| Compound | Space group | observed | Method | Remark | Result |
|---|---|---|---|---|---|
| Nb9VO25 | I-4 | - | DFT (r2SCAN) | has imaginary modes | electronic dielectric constant 5.30; refr. index 2.30; birefringence 0.030; sub-gap reflectivity R 0.156; high-frequency polarizability α$_∞$ 66.9 Å³ per formula unit; highest polar LO phonon frequency 1004 cm^-1 |
| Sn$_3$As$_4$ | No. 215 | - | r2SCAN and r2SCAN+rVV10 | - | electronic dielectric constant 15.2; lattice contribution to the static dielectric constant 2.09; refr. index 3.89; birefringence 0.000; sub-gap reflectivity R 0.350; high-frequency polarizability α$_∞$ 38.0 Å³ per formula unit |
| Hf$_2$La$_2$O$_5$S$_2$ | No. 139 | - | hybrid DFT (HSE06) | - | electronic dielectric constant 4.59; refr. index 2.14; birefringence 0.069; sub-gap reflectivity R 0.132; high-frequency polarizability α$_∞$ 25.4 Å³ per formula unit |
| Bi$_2$YbO$_4$Cl | No. 123 | - | hybrid DFT (HSE06) | - | electronic dielectric constant 4.88; refr. index 2.21; birefringence 0.131; sub-gap reflectivity R 0.142; high-frequency polarizability α$_∞$ 17.7 Å³ per formula unit |
| neptunium trichloride | No. 176 | - | r2SCAN+rVV10 and HSE06 | - | electronic dielectric constant 3.90; lattice contribution to the static dielectric constant 5.41; refr. index 1.97; birefringence 0.053; sub-gap reflectivity R 0.107; high-frequency polarizability α$_∞$ 11.8 Å³ per formula unit |
| half-Heusler NbRuSb | F-43m | - | hybrid DFT (HSE06) | - | electronic dielectric constant 18.2; refr. index 4.27; birefringence 0.000; sub-gap reflectivity R 0.385; high-frequency polarizability α$_∞$ 11.9 Å³ per formula unit |
| BeCdS$_2$ | No. 26 | - | hybrid DFT (HSE06) | - | electronic dielectric constant 5.15; refr. index 2.27; birefringence 0.077; sub-gap reflectivity R 0.151; high-frequency polarizability α$_∞$ 10.7 Å³ per formula unit |
| VAg$_3$S$_4$ | No. 31 | - | hybrid DFT (HSE06) | - | electronic dielectric constant 8.29; refr. index 2.88; birefringence 0.128; sub-gap reflectivity R 0.235; high-frequency polarizability α$_∞$ 29.9 Å³ per formula unit |
| magnesium gallate | No. 160 | MgGa2O4 (spinel, Fd-3m): refractive index = 2 (single crystal, at 300 nm, ellipsometry) | hybrid DFT (HSE06) | - | electronic dielectric constant 3.42; refr. index 1.85; birefringence 0.036; sub-gap reflectivity R 0.089; high-frequency polarizability α$_∞$ 7.64 Å³ per formula unit |
| Al$_3$LiCs$_2$F$_{12}$ | No. 166 | - | hybrid DFT (HSE06) | - | electronic dielectric constant 2.04; refr. index 1.43; birefringence 0.004; sub-gap reflectivity R 0.031; high-frequency polarizability α$_∞$ 15.1 Å³ per formula unit |
| ZnBa$_2$Te$_2$F$_2$ | No. 115 | - | hybrid DFT (HSE06) | - | electronic dielectric constant 5.06; refr. index 2.25; birefringence 0.282; sub-gap reflectivity R 0.148; high-frequency polarizability α$_∞$ 25.3 Å³ per formula unit |
| PbB$_2$O$_3$F$_2$ | No. 157 | - | DFT (r2SCAN) | - | electronic dielectric constant 3.24; lattice contribution to the static dielectric constant 9.42; refr. index 1.80; birefringence 0.007; sub-gap reflectivity R 0.082; high-frequency polarizability α$_∞$ 8.55 Å³ per formula unit |